Crystal, Symmetry, System, Functional, Result
cubic TbCo₄Au intermetallic, "F4̄3m, cubic", -, PBEsol+SOC, computed E_gap 0.00 eV
monoclinic NbW₂Mo₈ intermetallic, "C2/m, monoclinic", under biaxial strain of +2.4% in the (001) plane, r²SCAN, lattice parameter a 13.38 Å; lattice constant b 4.587 Å; unit cell dimension c 6.830 Å; mass density 11.35 g/cc; average nearest-neighbour interatomic distance 2.677 Å; shortest Nb–neighbor distance in the first coordination shell 2.697 Å
tetragonal PbHg₄S₃Te₂, "I4/mmm, tetragonal", -, MACE-MPA-0 (machine-learned potential), ΔHf -0.09 eV atom⁻¹
hexagonal ZrMn₆GaGe₅ (zirconium manganese gallium germanide), "P6̄m2, hexagonal", -, GGA-PBEsol, atomic volume 13.6 Å3/atom